Computed values

corundum-type Ga$_2$O$_3$, $\mathrm{Ge_{Ga}}$, charge +1, no free-carrier scattering, 1e20 defects/cm³, averaged over directions by r2SCAN + T-matrix and Boltzmann transport (remark: this method missed its lab check on dopants that give free carriers; the defect's scattering is probably a little low) => κ$_L$ (300 K, defect IFC perturbation only) 16.1 W/m·K
ZnInGaO$_4$ (space group R3m, rhombohedral), $\mathrm{Al_{Ga}}$, ordered model, neutral, 1e20 defects/cm³ by PBEsol (partly with r2SCAN force constants) + T-matrix and Boltzmann transport (remark: the same calculation in r2SCAN missed its lab check; the real, disordered material conducts heat much less well) => κ$_L$ (⊥ c, 300 K) 24.7 W/m·K, κ$_{ph}$(300 K) along c 18.3 W/m·K
4H-SiC (space group P6$_3$mc, hexagonal), $\mathrm{Y_{C}}$, 4H polytype, quasi-cubic (k) C site, charge +2, 1 unpaired electron, Y relaxed off the site, no free-carrier scattering, averaged over directions by HSE06 (partly with r2SCAN force constants) + T-matrix and Boltzmann transport (remark: the same calculation in r2SCAN missed its lab check on dopants that give free carriers; the defect's scattering is probably a little low; leaves out scattering by the defect's spin or reorientation; rough, as it's largely extrapolated to long waves; from a small supercell, whose images affect the defect strongly) => phonon heat conductivity for 1 × 10²¹ defects per cubic centimeter at 300 K 40.6 W/m·K
GaAs, $\mathrm{Cu_{i}}$, charge +1, no free-carrier scattering, 1e20 defects/cm³ by r2SCAN + T-matrix and Boltzmann transport (remark: this method missed its lab check on dopants that give free carriers; the defect's scattering is probably a little low; rough, as an atom is too loosely held to be harmonic) => lattice thermal conductivity at 300 K with defect scattering from force-constant changes only (defect mass neglected) 30.1 W/m·K
zinc blende AlP (space group F$\bar{4}$3m, cubic), phosphorus monovacancy (V_P), charge +3, no free-carrier scattering, 1e20 defects/cm³ by HSE06 (partly with r2SCAN force constants) + T-matrix and Boltzmann transport (remark: the same calculation in r2SCAN missed its lab check on dopants that give free carriers; the defect's scattering is probably a little low; a lower structure may have been missed; this charge state may not be the stable one) => lattice thermal conductivity (T = 300 K, boundary mean free path Λ$_b$ = 20 nm) 8.81 W/m·K, lattice thermal conductivity (T = 300 K, boundary mean free path Λ$_b$ = 100 nm) 15.3 W/m·K, lattice thermal conductivity (T = 300 K, boundary mean free path Λ$_b$ = 1000 nm) 23.7 W/m·K
rutile GeO$_2$ (space group P4$_2$/mnm, tetragonal), $\mathrm{F_{O}}$, charge +1, no free-carrier scattering, averaged over directions by HSE06 (partly with r2SCAN force constants) + T-matrix and Boltzmann transport (remark: the same calculation in r2SCAN missed its lab check on dopants that give free carriers; the defect's scattering is probably a little low) => lattice thermal conductivity κ$_L$ (300 K, 1e17 defects/cm³) 52.5 W/m·K, lattice component of the thermal conductivity at 300 K with 1 × 10¹⁸ defects per cm³ 52.4 W/m·K, κ$_{lat}$(300 K) at a defect concentration of 1×10¹⁹ cm⁻³ 51.9 W/m·K, lattice thermal conductivity κ$_L$ (300 K, 1e20 defects/cm³) 48.0 W/m·K, phonon heat conductivity for 1 × 10²¹ defects per cubic centimeter at 300 K 32.1 W/m·K
Si, $\mathrm{Er_{Si}}$, charge -1, Er relaxed off the site, no free-carrier scattering, 1e20 defects/cm³ by HSE06 (partly with r2SCAN force constants) + T-matrix and Boltzmann transport (remark: the same calculation in r2SCAN missed its lab check on dopants that give free carriers; from a small supercell, whose images affect the defect strongly; rough, as an atom is too loosely held to be harmonic) => lattice thermal conductivity (T = 300 K, boundary mean free path Λ$_b$ = 20 nm) 11.5 W/m·K, lattice thermal conductivity (T = 300 K, boundary mean free path Λ$_b$ = 100 nm) 19.1 W/m·K, lattice thermal conductivity (T = 300 K, boundary mean free path Λ$_b$ = 1000 nm) 24.7 W/m·K
rutile SnO$_2$ (space group P4$_2$/mnm, tetragonal), $\mathrm{Ta_{Sn}}$, charge +1, no free-carrier scattering, averaged over directions by HSE06 (partly with r2SCAN force constants) + T-matrix and Boltzmann transport (remark: the same calculation in r2SCAN missed its lab check on dopants that give free carriers; the defect's scattering is probably a little low) => lattice thermal conductivity κ$_L$ (300 K, 1e17 defects/cm³) 47.7 W/m·K, lattice component of the thermal conductivity at 300 K with 1 × 10¹⁸ defects per cm³ 47.5 W/m·K, κ$_{lat}$(300 K) at a defect concentration of 1×10¹⁹ cm⁻³ 46.1 W/m·K, lattice thermal conductivity κ$_L$ (300 K, 1e20 defects/cm³) 37.8 W/m·K, phonon heat conductivity for 1 × 10²¹ defects per cubic centimeter at 300 K 20.7 W/m·K
wurtzite AlN (space group P63mc), interstitial Fe, charge +1, 3 unpaired electrons, no free-carrier scattering, 1e20 defects/cm³, averaged over directions by HSE06 (partly with r2SCAN force constants) + T-matrix and Boltzmann transport (remark: the same calculation in r2SCAN missed its lab check on dopants that give free carriers; the defect's scattering is probably a little low; leaves out scattering by the defect's spin or reorientation) => lattice thermal conductivity at 300 K with defect scattering from force-constant changes only (defect mass neglected) 209 W/m·K
AlAs, $\mathrm{Ru_{Al}}$, charge +1, no free-carrier scattering by PBEsol (partly with r2SCAN force constants) + T-matrix and Boltzmann transport (remark: the same calculation in r2SCAN missed its lab check on dopants that give free carriers; the defect's scattering is probably a little low) => lattice thermal conductivity κ$_L$ (300 K, 1e17 defects/cm³) 70.4 W/m·K, lattice component of the thermal conductivity at 300 K with 1 × 10¹⁸ defects per cm³ 69.5 W/m·K, κ$_{lat}$(300 K) at a defect concentration of 1×10¹⁹ cm⁻³ 62.2 W/m·K, lattice thermal conductivity κ$_L$ (300 K, 1e20 defects/cm³) 36.9 W/m·K, phonon heat conductivity for 1 × 10²¹ defects per cubic centimeter at 300 K 14.2 W/m·K
GaN, $\mathrm{Sr_{Ga}}$, charge -1, no free-carrier scattering, 1e20 defects/cm³, averaged over directions by r2SCAN + T-matrix and Boltzmann transport (remark: this method missed its lab check on dopants that give free carriers) => κ$_{lat}$ at 300 K with the defects modeled as pure mass disorder 217 W/m·K
AlSb (space group F-43m), As on Sb's site, neutral, 1e20 defects/cm³ by HSE06 (partly with r2SCAN force constants) + T-matrix and Boltzmann transport (remark: the same calculation in r2SCAN missed its lab check) => lattice thermal conductivity (T = 300 K, boundary mean free path Λ$_b$ = 20 nm) 5.51 W/m·K, lattice thermal conductivity (T = 300 K, boundary mean free path Λ$_b$ = 100 nm) 13.0 W/m·K, lattice thermal conductivity (T = 300 K, boundary mean free path Λ$_b$ = 1000 nm) 26.6 W/m·K
bixbyite In$_2$O$_3$ (space group Ia$\bar{3}$, cubic), $\mathrm{Zn_{In}}$, C2-symmetric In site, charge -1, no free-carrier scattering, 1e20 defects/cm³ by HSE06 (partly with r2SCAN force constants) + T-matrix and Boltzmann transport (remark: the same calculation in r2SCAN missed its lab check on dopants that give free carriers) => κ$_{lat}$ at 300 K with the defects modeled as pure mass disorder 12.5 W/m·K
zinc-blende GeSi (space group F-43m), Y on Si's site, ordered model, charge +1, Y relaxed off the site, no free-carrier scattering by r2SCAN + T-matrix and Boltzmann transport (remark: this method missed its lab check on dopants that give free carriers; rough, as it's largely extrapolated to long waves; rough, as its electronic state depends on the k-points; the real, disordered material conducts heat much less well; sensitive to a small gap between the defect's levels) => phonon heat conductivity for 1 × 10²¹ defects per cubic centimeter at 300 K 9.96 W/m·K
cubic BAs (space group F$\bar{4}$3m, cubic), $\mathrm{Sb_{As}}$, neutral, 1e20 defects/cm³ by HSE06 (partly with r2SCAN force constants) + T-matrix and Boltzmann transport (remark: the same calculation in r2SCAN missed its lab check) => lattice thermal conductivity (T = 300 K, boundary mean free path Λ$_b$ = 20 nm) 21.3 W/m·K, lattice thermal conductivity (T = 300 K, boundary mean free path Λ$_b$ = 100 nm) 65.5 W/m·K, lattice thermal conductivity (T = 300 K, boundary mean free path Λ$_b$ = 1000 nm) 148 W/m·K
α-Al2O3 (space group R-3c), Y on Al's site, neutral, 1e20 defects/cm³, averaged over directions by HSE06 (partly with r2SCAN force constants) + T-matrix and Boltzmann transport (remark: the same calculation in r2SCAN missed its lab check) => lattice thermal conductivity (T = 300 K, boundary mean free path Λ$_b$ = 20 nm) 10.5 W/m·K, lattice thermal conductivity (T = 300 K, boundary mean free path Λ$_b$ = 100 nm) 15.9 W/m·K, lattice thermal conductivity (T = 300 K, boundary mean free path Λ$_b$ = 1000 nm) 22.4 W/m·K